Simulation summary

Within r2SCAN, ordered NiGe0.5Si0.5 (space group P21/m, monoclinic) is found to have a spin polarisation of the current, negative for the minority spin of 0.00 %, a lowest plasma frequency of any direction of 4.73 eV, a highest plasma frequency of any direction of 5.55 eV, a resistivity times mean free path of 13.0 10⁻¹⁶ Ω m², a resistivity times mean free path, along the best axis of 11.0 10⁻¹⁶ Ω m² and a resistivity times mean free path, along the worst axis of 16.3 10⁻¹⁶ Ω m².
Within r2SCAN, MnCo5Ga6 intermetallic (space group Immm, orthorhombic) is found to have a spin polarisation of the current, negative for the minority spin of 0.00 %, a lowest plasma frequency of any direction of 1.50 eV, a highest plasma frequency of any direction of 3.99 eV, a resistivity times mean free path of 24.2 10⁻¹⁶ Ω m², a resistivity times mean free path, along the best axis of 12.9 10⁻¹⁶ Ω m² and a resistivity times mean free path, along the worst axis of 60.3 10⁻¹⁶ Ω m².
Within r2SCAN, B2 nickel monosilicide is found to have a spin polarisation of the current, negative for the minority spin of 0.00 %, a lowest plasma frequency of any direction of 5.91 eV, a highest plasma frequency of any direction of 5.91 eV, a resistivity times mean free path of 12.4 10⁻¹⁶ Ω m², a resistivity times mean free path, along the best axis of 12.4 10⁻¹⁶ Ω m² and a resistivity times mean free path, along the worst axis of 12.4 10⁻¹⁶ Ω m².
MnFe2Co3 intermetallic (space group P4/mmm, tetragonal) was studied in r2SCAN, where its spin polarisation of the current, negative for the minority spin equals 99 %, its lowest plasma frequency of any direction equals 4.57 eV, its highest plasma frequency of any direction equals 5.04 eV, its resistivity times mean free path equals 19.2 10⁻¹⁶ Ω m², its resistivity times mean free path, along the best axis equals 17.8 10⁻¹⁶ Ω m² and its resistivity times mean free path, along the worst axis equals 20.0 10⁻¹⁶ Ω m².
orthorhombic MnCoSi was studied in r2SCAN, where its spin polarisation of the current, negative for the minority spin equals 89 %, its lowest plasma frequency of any direction equals 2.78 eV, its highest plasma frequency of any direction equals 3.12 eV, its resistivity times mean free path equals 29.3 10⁻¹⁶ Ω m², its resistivity times mean free path, along the best axis equals 26.8 10⁻¹⁶ Ω m² and its resistivity times mean free path, along the worst axis equals 35.8 10⁻¹⁶ Ω m².
CaCu5-type YCu5 (space group P6/mmm) was studied in r2SCAN, where its spin polarisation of the current, negative for the minority spin equals 0.00 %, its lowest plasma frequency of any direction equals 4.94 eV, its highest plasma frequency of any direction equals 7.48 eV, its resistivity times mean free path equals 10.1 10⁻¹⁶ Ω m², its resistivity times mean free path, along the best axis equals 6.7 10⁻¹⁶ Ω m² and its resistivity times mean free path, along the worst axis equals 13.5 10⁻¹⁶ Ω m².
the niobium tungsten silicide NbWSi (space group Pnma, orthorhombic) was studied in r2SCAN, where its spin polarisation of the current, negative for the minority spin equals 0.00 %, its lowest plasma frequency of any direction equals 3.51 eV, its highest plasma frequency of any direction equals 4.73 eV, its resistivity times mean free path equals 13.5 10⁻¹⁶ Ω m², its resistivity times mean free path, along the best axis equals 10.2 10⁻¹⁶ Ω m² and its resistivity times mean free path, along the worst axis equals 16.9 10⁻¹⁶ Ω m².
Within r2SCAN, Ti2Rh intermetallic (space group I4/mmm, tetragonal) is found to have a spin polarisation of the current, negative for the minority spin of 0.00 %, a lowest plasma frequency of any direction of 3.25 eV, a highest plasma frequency of any direction of 4.29 eV, a resistivity times mean free path of 15.0 10⁻¹⁶ Ω m², a resistivity times mean free path, along the best axis of 13.0 10⁻¹⁶ Ω m² and a resistivity times mean free path, along the worst axis of 21.9 10⁻¹⁶ Ω m².
Lu2CoAl3 intermetallic (space group P63/mmc, hexagonal) was studied in r2SCAN, where its spin polarisation of the current, negative for the minority spin equals 0.00 %, its lowest plasma frequency of any direction equals 2.36 eV, its highest plasma frequency of any direction equals 2.43 eV, its resistivity times mean free path equals 28.3 10⁻¹⁶ Ω m², its resistivity times mean free path, along the best axis equals 27.7 10⁻¹⁶ Ω m² and its resistivity times mean free path, along the worst axis equals 29.4 10⁻¹⁶ Ω m².
CoIr intermetallic (space group P-6m2, hexagonal) was studied in r2SCAN, where its spin polarisation of the current, negative for the minority spin equals 17 %, its lowest plasma frequency of any direction equals 5.24 eV, its highest plasma frequency of any direction equals 6.75 eV, its resistivity times mean free path equals 7.3 10⁻¹⁶ Ω m², its resistivity times mean free path, along the best axis equals 7.3 10⁻¹⁶ Ω m² and its resistivity times mean free path, along the worst axis equals 7.3 10⁻¹⁶ Ω m².
Within r2SCAN, MnIr2 intermetallic (space group Cm, monoclinic) is found to have a spin polarisation of the current, negative for the minority spin of 0.00 %, a lowest plasma frequency of any direction of 2.06 eV, a highest plasma frequency of any direction of 4.56 eV, a resistivity times mean free path of 14.7 10⁻¹⁶ Ω m², a resistivity times mean free path, along the best axis of 9.8 10⁻¹⁶ Ω m² and a resistivity times mean free path, along the worst axis of 29.8 10⁻¹⁶ Ω m².
TbCu4Al8 intermetallic (space group I4/mmm, tetragonal) was studied in r2SCAN, where its spin polarisation of the current, negative for the minority spin equals 0.00 %, its lowest plasma frequency of any direction equals 4.38 eV, its highest plasma frequency of any direction equals 4.57 eV, its resistivity times mean free path equals 17.7 10⁻¹⁶ Ω m², its resistivity times mean free path, along the best axis equals 16.6 10⁻¹⁶ Ω m² and its resistivity times mean free path, along the worst axis equals 18.3 10⁻¹⁶ Ω m².
beta1-NiZn was studied in r2SCAN, where its spin polarisation of the current, negative for the minority spin equals 0.00 %, its lowest plasma frequency of any direction equals 5.52 eV, its highest plasma frequency of any direction equals 8.07 eV, its resistivity times mean free path equals 9.8 10⁻¹⁶ Ω m², its resistivity times mean free path, along the best axis equals 6.3 10⁻¹⁶ Ω m² and its resistivity times mean free path, along the worst axis equals 13.6 10⁻¹⁶ Ω m².
triclinic Mn4Al11 was studied in r2SCAN, where its spin polarisation of the current, negative for the minority spin equals 2 %, its lowest plasma frequency of any direction equals 1.89 eV, its highest plasma frequency of any direction equals 2.91 eV, its resistivity times mean free path equals 29.3 10⁻¹⁶ Ω m², its resistivity times mean free path, along the best axis equals 23.3 10⁻¹⁶ Ω m² and its resistivity times mean free path, along the worst axis equals 43.9 10⁻¹⁶ Ω m².
Within r2SCAN, the barium iridium germanide BaIr3Ge2 (space group P6/mmm, hexagonal) is found to have a spin polarisation of the current, negative for the minority spin of 0.00 %, a lowest plasma frequency of any direction of 2.90 eV, a highest plasma frequency of any direction of 7.75 eV, a resistivity times mean free path of 16.0 10⁻¹⁶ Ω m², a resistivity times mean free path, along the best axis of 7.6 10⁻¹⁶ Ω m² and a resistivity times mean free path, along the worst axis of 35.9 10⁻¹⁶ Ω m².
Within r2SCAN, ZrTa2Al4 intermetallic (space group I4/mmm, tetragonal) is found to have a spin polarisation of the current, negative for the minority spin of 0.00 %, a lowest plasma frequency of any direction of 2.15 eV, a highest plasma frequency of any direction of 2.41 eV, a resistivity times mean free path of 43.8 10⁻¹⁶ Ω m², a resistivity times mean free path, along the best axis of 41.6 10⁻¹⁶ Ω m² and a resistivity times mean free path, along the worst axis of 44.9 10⁻¹⁶ Ω m².